* amorphous InGaZnO₄ generated with a cooling rate of 3 K/ps, O atom (bonded to 1 In, 1 Ga and 2 Zn at 1.82 to 2.32 Å), non-defective cell, melt-quench realization 5: HSE06 on r2SCAN geometries (remark: such values missed their lab check; a learned potential made the glass) quadrupole coupling C_Q of ¹⁷O 4.13 MHz